First-principles data

Fe4MgSn6 (space group I-42m) was studied in r²SCAN, where its density of electronic states g(E) within roughly 0.4 eV on either side of the Fermi level equals 0.563 states/eV per atom, its spin polarization ratio near the Fermi energy equals -21.64 % and its maximum spin magnetic moment on a single atom equals 2.409 Bohr magnetons.

Ni incorporated on the Ir sublattice in AlCuIrTi (space group F-43m) (1/8 substitution) was studied in AM05, where its density of electronic states g(E) within roughly 0.4 eV on either side of the Fermi level equals 0.625 states/eV per atom.

Within HSE06, Cu3GaMg2 (space group P63/mmc) (remark: doubtful) is found to have a density of electronic states g(E) within roughly 0.4 eV on either side of the Fermi level of 0.205 states/eV per atom.

Within optB88-vdW, B2 PdCu (space group Pm-3m) is found to have a density of electronic states g(E) within roughly 0.4 eV on either side of the Fermi level of 1.146 states/eV per atom.

Mn3Co4Al (space group I4/mmm) was studied in r²SCAN, where its density of electronic states g(E) within roughly 0.4 eV on either side of the Fermi level equals 0.701 states/eV per atom, its spin polarization ratio near the Fermi energy equals 53.42 % and its maximum spin magnetic moment on a single atom equals 3.071 Bohr magnetons.

A neutral Al vacancy (next to 13 Cu and 1 Ru) in RuCu8Al3 (space group P3m1) (48-atom cell) was studied in HSE06, where its density of electronic states g(E) within roughly 0.4 eV on either side of the Fermi level equals 0.256 states/eV per atom.

AsTeY (space group P4/nmm) was studied in HISS, where its density of electronic states g(E) within roughly 0.4 eV on either side of the Fermi level equals 0.246 states/eV per atom.

Au incorporated on the Ni sublattice in Al5IrNiRu3 (space group P4mm) (1/4 substitution) was studied in HSE06, where its density of electronic states g(E) within roughly 0.4 eV on either side of the Fermi level equals 0.274 states/eV per atom.

Within rVV10, W substituting for Al (site 2 of 2) in D022 NbAl3 (space group I4/mmm) (1 in 27) is found to have a density of electronic states g(E) within roughly 0.4 eV on either side of the Fermi level of 0.325 states/eV per atom.

Within PBEsol, Bi incorporated on the Nb sublattice in NbPd2 (space group Immm) (1/9 substitution) is found to have a density of electronic states g(E) within roughly 0.4 eV on either side of the Fermi level of 0.675 states/eV per atom.

Neutral antisite La on the Ag sublattice in AgIn5La (space group P4/mmm) (28-site supercell) was studied in HSE06, where its density of electronic states g(E) within roughly 0.4 eV on either side of the Fermi level equals 0.414 states/eV per atom.

Within r²SCAN, AsLa2Sb (space group R-3m) is found to have a density of electronic states g(E) within roughly 0.4 eV on either side of the Fermi level of 0.122 states/eV per atom.

Within optB86b-vdW+U, vanadium incorporated on the Cd sublattice in monteponite (CdO) (1/16 substitution) is found to have a density of electronic states g(E) within roughly 0.4 eV on either side of the Fermi level of 0.151 states/eV per atom, a spin polarization ratio near the Fermi energy of 83.85 %, a net spin magnetic moment per cell of 2.338 Bohr magnetons and a maximum spin magnetic moment on a single atom of 2.215 Bohr magnetons.

Within TM, neutral antisite Ag on the Al sublattice (next to 3 Ir) in Ag2Al4CuIr (space group P3m1) (32-site supercell) is found to have a density of electronic states g(E) within roughly 0.4 eV on either side of the Fermi level of 0.268 states/eV per atom.

Within PBEsol, Pb incorporated on the Y sublattice in perovskite O3VY (space group Pnma) (1/8 substitution) is found to have a density of electronic states g(E) within roughly 0.4 eV on either side of the Fermi level of 0.473 states/eV per atom, a spin polarization ratio near the Fermi energy of 96.12 %, a net spin magnetic moment per cell of 15 Bohr magnetons and a maximum spin magnetic moment on a single atom of 1.356 Bohr magnetons.

Within PBEsol, CV2 (space group P-3m1) is found to have a density of electronic states g(E) within roughly 0.4 eV on either side of the Fermi level of 0.620 states/eV per atom.